{"formula": "AgIr₂Sc₃", "sg": "P4/mmm", "xc": "HSE06", "lowest ω_opt(Γ) (< 0 if imaginary) [cm⁻¹]": 77.69}
{"formula": "CdHgZn2O4", "sg": "R3m", "xc": "SevenNet-0 (machine-learned potential)", "lowest ω_opt(Γ) (< 0 if imaginary) [cm⁻¹]": 14.08}
{"formula": "As₂CsMg₄P", "sg": "P4/mmm", "case": "-1% equibiaxial strain in (100)", "xc": "PBEsol", "lowest ω_opt(Γ) (< 0 if imaginary) [cm⁻¹]": 45.81}
{"formula": "ordered Mg₀.₄Cd₀.₆Se", "sg": "R3̄m", "xc": "PBEsol", "lowest ω_opt(Γ) (< 0 if imaginary) [cm⁻¹]": 35.70}
{"formula": "MoRe₈", "sg": "I4/mmm", "xc": "PBEsol", "lowest ω_opt(Γ) (< 0 if imaginary) [cm⁻¹]": -93.41}
{"formula": "Ag₂Pd", "sg": "P3̄m1", "case": "in the unit cell of PdZn₂", "xc": "HSE06", "lowest ω_opt(Γ) (< 0 if imaginary) [cm⁻¹]": 114.4}
{"formula": "Al₂BeP₄Si", "sg": "I4̄2m", "xc": "PBEsol", "lowest ω_opt(Γ) (< 0 if imaginary) [cm⁻¹]": 153.6}
{"formula": "Br₂Cl₄Cs₂Mo", "sg": "I4/mmm", "xc": "PET-OMat-S (machine-learned potential)", "lowest ω_opt(Γ) (< 0 if imaginary) [cm⁻¹]": 29.36}